Calculated properties

## IrMnBr₆ (space group P3̄1m)
r2SCAN+U+rVV10 results
width of hyperbolic range: 0.00 eV
mean interband ε2 from 800 to 2500 nm: 2.6

## GaAu₃Ba₂Ge₄ (space group P4̄m2)
DFT (r2SCAN) results
width of hyperbolic range: 0.00 eV
mean interband ε2 from 800 to 2500 nm: 30

## Sr3YMg4 (space group P4/mmm)
DFT (r2SCAN) results
width of hyperbolic range: 0.00 eV
mean interband ε2 from 800 to 2500 nm: 24

## Sn6As2Te3S (space group C2/m)
r2SCAN+rVV10 results
width of hyperbolic range: 0.00 eV
mean interband ε2 from 800 to 2500 nm: 25

## In₄AgPt₂ (space group R3̄m)
DFT (r2SCAN) results
width of hyperbolic range: 0.00 eV
mean interband ε2 from 800 to 2500 nm: 41

## Ga₁₂NbMg₆ (space group R3̄)
DFT (r2SCAN) results
width of hyperbolic range: 0.00 eV
mean interband ε2 from 800 to 2500 nm: 96

## Ag₄MgY (space group C2/m)
DFT (r2SCAN) results
width of hyperbolic range: 0.00 eV
mean interband ε2 from 800 to 2500 nm: 27

## Ga₃Cu₂Sr₂ (space group C2/m)
DFT (r2SCAN) results
width of hyperbolic range: 0.00 eV
mean interband ε2 from 800 to 2500 nm: 31

## GaMg₃Ba₄ (space group P4/mmm)
DFT (r2SCAN) results
width of hyperbolic range: 0.00 eV
mean interband ε2 from 800 to 2500 nm: 27

## Tb2Ni2Sn (space group P4/mbm)
DFT (r2SCAN) results
width of hyperbolic range: 0.00 eV
mean interband ε2 from 800 to 2500 nm: 39

## Ni₁₂NbSi₃ (space group P4/mmm)
DFT (r2SCAN) results
width of hyperbolic range: 0.00 eV
mean interband ε2 from 800 to 2500 nm: 52

## AuCuTa₂ (space group P4mm)
DFT (r2SCAN) results
width of hyperbolic range: 0.00 eV
mean interband ε2 from 800 to 2500 nm: 28